Calculated properties

CaNiGa6 intermetallic (P4/mmm), Al(Ga) (9-fold site), 1/24 substitution | LDA (remark: doubtful: it includes the strain energy of another functional's geometry) | substitutional energy -0.17 eV
Ba3LaSr4Zn2 intermetallic (Amm2) | SevenNet-l3i5 (machine-learned potential) | enthalpy of formation -0.07 eV per atom
rhombohedral perovskite LAO, Sn(Al), 1/8 substitution | r²SCAN | calculated widest DOS gap near the Fermi level E_F 4.470 eV | calculated energy of the lowest unoccupied state relative to the highest occupied state 0.000 eV; vs measured: undoped LaAlO3 (perovskite, R-3c): band gap 5.6 eV
Ag4Cu, (001) film, about 11 Å thick ({103} on the underlying tetragonal axes) | PBEsol | workfunction 4.32 eV
Y8Ru (P-62m), neutral He interstitial, 27-atom cell | rMS-RPBEl | near-Fermi-level density of states (DOS, window half-width ≈ 0.4 eV) 1.210 states/eV per atom
La8Ir3PdAu4 intermetallic (R-3m), V(Ir)[0], 32-site supercell | r²SCAN | average nearest-neighbor outward relaxation at the defect site 0.136 angstrom | largest displacement magnitude among host-lattice atoms 0.158 angstrom
ferroelectric orthorhombic zirconium dioxide, vanadium-on-Zr substitution, 1/16 substitution | HSE06 | calculated widest DOS gap near the Fermi level E_F 3.385 eV | calculated energy of the lowest unoccupied state relative to the highest occupied state 3.385 eV | total magnetization of the cell 1 μB | largest local spin magnetic moment μ_spin 0.822 μB; vs measured: undoped ZrO2 (phase not stated): band gap 5.8 eV
V2Pd5Au intermetallic (I4/mmm) | HSE06 (remark: not the ground state; doubtful: it includes the strain energy of another functional's geometry) | enthalpy of formation -0.49 eV per atom